Computed values

* amorphous oxide with a metal composition of In:Ga:Zn = 1:3:6, Zn atom (bonded to 4 O; 2.95 Å from the defect) at an O vacancy holding one H (charge -1; as H on metal; the missing O was bonded to 1 In, 1 Ga and 2 Zn; nearest metals Zn at 1.6 Å, Zn at 1.8 Å, Ga at 2.2 Å, In at 2.3 Å and Zn at 2.6 Å): DFT-r2SCAN (remark: such values missed their lab check; a learned potential made the glass; it may ionize in a larger cell; metals trap two of the electrons, and in HSE06 such forms are almost never as stable as charge +1) nuclear quadrupole coupling constant C_Q of ⁶⁷Zn 18.8 MHz, EFG asymmetry parameter η 0.22
* amorphous indium zinc oxide with an atomic In:Zn ratio of 1:3, Zn atom (bonded to 3 O and 1 H; to 4 O without the defect; 1.65 Å from the defect) at an O vacancy holding one H (charge -1; as H on metal; the missing O was bonded to 1 In and 3 Zn; nearest metals Zn at 1.9 Å, Zn at 2.0 Å, Zn at 2.1 Å, In at 2.2 Å and Zn at 3.1 Å): LAK on r2SCAN geometries (remark: such values missed their lab check; a learned potential made the glass; it may ionize in a larger cell; metals trap two of the electrons, and in HSE06 such forms are almost never as stable as charge +1; the sign means little, as η is near 1) nuclear quadrupole coupling constant C_Q of ⁶⁷Zn -20.4 MHz
* InGaZnO<sub>4</sub> in the amorphous phase, Zn atom (neighbours O at 1.96, 2.00 and 2.03 Å; H at 1.57 Å; nearest metal Zn at 2.72 Å; 1.57 Å from the defect) at an O vacancy with one H 2.3 Å away (charge +1; as H on metal; the missing O was bonded to 1 In, 1 Ga and 2 Zn; the metals nearest to the vacant site are Ga at 2.0 Å, Zn at 2.2 Å, Zn at 2.4 Å, In at 3.0 Å and Ga at 3.1 Å): DFT-r2SCAN (remark: such values missed their lab check; a learned potential made the glass) nuclear quadrupole coupling constant C_Q of ⁶⁷Zn -18.3 MHz, EFG asymmetry parameter η 0.74
* amorphous indium zinc oxide with an atomic In:Zn ratio of 1:2, Zn atom (bonded to 4 O; 3.90 Å from the defect) at an O vacancy with two H 4.1 and 4.2 Å away (charge 0; as two H on metals; the missing O was bonded to 4 In; the metals nearest to the vacant site are In at 2.3 Å, In at 2.6 Å, In at 2.6 Å, In at 2.8 Å and Zn at 3.0 Å): LAK on r2SCAN geometries (remark: such values missed their lab check; a learned potential made the glass) nuclear quadrupole coupling constant C_Q of ⁶⁷Zn 14.7 MHz
* amorphous In-Ga-Zn oxide (In:Ga:Zn = 2:1:3), Zn atom (bonded to 4 O; 2.80 Å from the defect) at an O vacancy (charge +2; the missing O was bonded to 2 In and 1 Zn; nearest metals In at 2.3 Å, In at 2.5 Å, Zn at 2.8 Å, Ga at 2.9 Å and Ga at 3.0 Å): LAK on r2SCAN geometries (remark: such values missed their lab check; a learned potential made the glass; the sign means little, as η is near 1) nuclear quadrupole coupling constant C_Q of ⁶⁷Zn 36.3 MHz
* amorphous gallium zinc oxide with an atomic Ga:Zn ratio of 1:2, Zn atom (bonded to 4 O; 3.45 Å from the defect) at interstitial H (charge +1; as a hydroxyl; nearest metals Zn at 2.3 Å, Zn at 2.5 Å, Ga at 2.6 Å, Zn at 2.8 Å and Zn at 2.9 Å): DFT-r2SCAN (remark: such values missed their lab check; a learned potential made the glass) nuclear quadrupole coupling constant C_Q of ⁶⁷Zn 21.1 MHz, EFG asymmetry parameter η 0.37
* amorphous indium zinc oxide with an atomic In:Zn ratio of 1:5, Zn atom (bonded to 4 O; 3.56 Å from the defect) at an O vacancy (charge 0; the missing O was bonded to 2 In and 2 Zn; nearest metals Zn at 1.7 Å, In at 1.9 Å, In at 2.3 Å, Zn at 2.3 Å and Zn at 2.9 Å): HSE06 on r2SCAN geometries (remark: such values missed their lab check; a learned potential made the glass; it may ionize in a larger cell) nuclear quadrupole coupling constant C_Q of ⁶⁷Zn 19.0 MHz
* amorphous Ga-Zn oxide (Ga:Zn = 2:1), Zn atom (bonded to 5 O; 2.97 Å from the defect) at an O vacancy holding one H (charge -1; as H on metal; the missing O was bonded to 2 Ga and 1 Zn; nearest metals Ga at 1.7 Å, Zn at 2.0 Å, Ga at 2.5 Å, Zn at 3.0 Å and Ga at 3.1 Å): LAK on r2SCAN geometries (remark: such values missed their lab check; a learned potential made the glass; metals trap two of the electrons) nuclear quadrupole coupling constant C_Q of ⁶⁷Zn -15.7 MHz
* amorphous Ga-Zn oxide (Ga:Zn = 1:1), Zn atom (bonded to 4 O; 2.61 Å from the defect) at interstitial H (charge +1; as a hydroxyl; nearest metals Ga at 2.4 Å, Zn at 2.6 Å, Zn at 2.6 Å, Ga at 2.6 Å and Zn at 2.7 Å): HSE06 on r2SCAN geometries (remark: such values missed their lab check; a learned potential made the glass; the sign means little, as η is near 1) nuclear quadrupole coupling constant C_Q of ⁶⁷Zn -19.2 MHz
* amorphous oxide with a metal composition of In:Ga:Zn = 1:1:4, Zn atom (bonded to 5 O; 2.80 Å from the defect) at an O vacancy holding two H (charge +2; as one H on metal and a hydroxyl; the missing O was bonded to 2 In and 2 Zn; nearest metals In at 1.9 Å, Zn at 2.1 Å, Zn at 2.2 Å, Ga at 3.1 Å and In at 3.2 Å): HSE06 on r2SCAN geometries (remark: such values missed their lab check; a learned potential made the glass) nuclear quadrupole coupling constant C_Q of ⁶⁷Zn -32.4 MHz
* amorphous gallium zinc oxide with an atomic Ga:Zn ratio of 1:5, Zn atom (bonded to 4 O; 3.33 Å from the defect) at an O vacancy (charge +2; the missing O was bonded to 4 Zn; nearest metals Zn at 2.3 Å, Zn at 2.4 Å, Zn at 2.6 Å, Zn at 3.3 Å and Zn at 3.4 Å): DFT-r2SCAN (remark: such values missed their lab check; a learned potential made the glass; the sign means little, as η is near 1) nuclear quadrupole coupling constant C_Q of ⁶⁷Zn 18.0 MHz, EFG asymmetry parameter η 0.98
* amorphous indium zinc oxide with an atomic In:Zn ratio of 1:1, Zn atom (bonded to 6 O; 2.90 Å from the defect) at interstitial H (charge +1; as a hydroxyl; nearest metals Zn at 2.5 Å, Zn at 2.5 Å, Zn at 2.5 Å, In at 2.7 Å and In at 2.8 Å): DFT-r2SCAN (remark: such values missed their lab check; a learned potential made the glass; includes a lasting rearrangement of the glass; the sign means little, as η is near 1) nuclear quadrupole coupling constant C_Q of ⁶⁷Zn -9.8 MHz, EFG asymmetry parameter η 0.98
* amorphous gallium zinc oxide with an atomic Ga:Zn ratio of 5:1, Zn atom (bonded to 4 O at 2.00 to 2.03 Å), defect-free, quenched sample 8: DFT-r2SCAN (remark: such values missed their lab check; a learned potential made the glass) nuclear quadrupole coupling constant C_Q of ⁶⁷Zn 22.6 MHz, EFG asymmetry parameter η 0.57
* amorphous In-Ga-Zn oxide (In:Ga:Zn = 10:1:1), Zn atom (neighbours O at 2.02, 2.05, 2.07, 2.11 and 2.42 Å; H at 1.85 Å; nearest metal Ga at 2.82 Å; 1.85 Å from the defect) at interstitial H (charge -1; as H on metal; nearest metals Zn at 1.9 Å, Ga at 2.0 Å, In at 2.1 Å, In at 3.1 Å and In at 3.1 Å): HSE06 on r2SCAN geometries (remark: such values missed their lab check; a learned potential made the glass; usually not the lowest form at this charge) nuclear quadrupole coupling constant C_Q of ⁶⁷Zn 17.2 MHz, EFG asymmetry parameter η 0.68
* amorphous oxide with a metal composition of In:Ga:Zn = 1:1:2, Zn atom (bonded to 4 O at 1.95 to 2.07 Å), defect-free, quenched sample 8: DFT-r2SCAN (remark: such values missed their lab check; a learned potential made the glass) nuclear quadrupole coupling constant C_Q of ⁶⁷Zn -20.2 MHz, EFG asymmetry parameter η 0.16
* amorphous oxide with a metal composition of In:Ga:Zn = 1:4:1, Zn atom (bonded to 5 O at 1.94 to 2.39 Å), defect-free, quenched sample 8: HSE06 on r2SCAN geometries (remark: such values missed their lab check; a learned potential made the glass) nuclear quadrupole coupling constant C_Q of ⁶⁷Zn -18.0 MHz
* amorphous oxide with a metal composition of In:Ga:Zn = 3:1:2, Zn atom (bonded to 4 O; 4.00 Å from the defect) at an O vacancy holding one H (charge -1; as H on metal; the missing O was bonded to 1 In, 1 Ga and 2 Zn; nearest metals Ga at 2.0 Å, Zn at 2.1 Å, Zn at 2.1 Å, In at 2.5 Å and Ga at 3.3 Å): LAK on r2SCAN geometries (remark: such values missed their lab check; a learned potential made the glass; it may ionize in a larger cell; metals trap two of the electrons, and in HSE06 such forms are almost never as stable as charge +1) nuclear quadrupole coupling constant C_Q of ⁶⁷Zn 22.3 MHz
* amorphous oxide with a metal composition of In:Ga:Zn = 5:1:6, Zn atom (bonded to 4 O; 3.52 Å from the defect) at an O vacancy with one H 2.1 Å away (charge -1; as H on metal; the missing O was bonded to 2 In and 2 Zn; the metals nearest to the vacant site are In at 1.4 Å, Zn at 2.2 Å, Zn at 2.6 Å, Zn at 2.7 Å and In at 2.7 Å): LAK on r2SCAN geometries (remark: such values missed their lab check; a learned potential made the glass; the structure isn't a minimum in HSE06; it may ionize in a larger cell; metals trap two of the electrons, and in HSE06 such forms are almost never as stable as charge +1) nuclear quadrupole coupling constant C_Q of ⁶⁷Zn 13.2 MHz
* amorphous oxide with a metal composition of In:Ga:Zn = 1:3:2, Zn atom (bonded to 4 O; to 5 O without the defect; 2.38 Å from the defect) at an O vacancy (charge +2; the missing O was bonded to 1 In, 2 Ga and 1 Zn; nearest metals In at 2.0 Å, Ga at 2.3 Å, Zn at 2.4 Å, Ga at 2.4 Å and In at 2.7 Å): LAK on r2SCAN geometries (remark: such values missed their lab check; a learned potential made the glass; includes a lasting rearrangement of the glass) nuclear quadrupole coupling constant C_Q of ⁶⁷Zn 28.6 MHz
* amorphous In-Zn oxide (In:Zn = 2:1), Zn atom (bonded to 4 O at 1.89 to 2.03 Å), defect-free, quenched sample 7: DFT-r2SCAN (remark: such values missed their lab check; a learned potential made the glass) nuclear quadrupole coupling constant C_Q of ⁶⁷Zn -17.5 MHz, EFG asymmetry parameter η 0.29
* amorphous oxide with a metal composition of In:Ga:Zn = 3:1:1, Zn atom (bonded to 4 O; 3.81 Å from the defect) at an O vacancy (charge 0; the missing O was bonded to 4 In; nearest metals In at 1.8 Å, In at 1.9 Å, In at 2.3 Å, In at 2.8 Å and Zn at 3.8 Å): DFT-r2SCAN (remark: such values missed their lab check; a learned potential made the glass; the structure isn't a minimum in HSE06; includes a lasting rearrangement of the glass) nuclear quadrupole coupling constant C_Q of ⁶⁷Zn 11.4 MHz, EFG asymmetry parameter η 0.39
* amorphous oxide with a metal composition of In:Ga:Zn = 2:3:1, Zn atom (bonded to 4 O; 3.43 Å from the defect) at interstitial H (charge -1; as a hydroxyl; nearest metals Ga at 2.3 Å, In at 2.7 Å, In at 2.8 Å, In at 3.1 Å and Ga at 3.2 Å): DFT-r2SCAN (remark: such values missed their lab check; a learned potential made the glass; it may ionize in a larger cell; metals trap two of the electrons, and in HSE06 such forms are almost never as stable as charge +1; the sign means little, as η is near 1) nuclear quadrupole coupling constant C_Q of ⁶⁷Zn 26.5 MHz, EFG asymmetry parameter η 0.93
* amorphous In-Ga-Zn oxide (In:Ga:Zn = 1:2:1), Zn atom (bonded to 4 O at 1.92 to 2.03 Å), defect-free, quenched sample 8: HSE06 on r2SCAN geometries (remark: such values missed their lab check; a learned potential made the glass; the sign means little, as η is near 1) nuclear quadrupole coupling constant C_Q of ⁶⁷Zn -17.7 MHz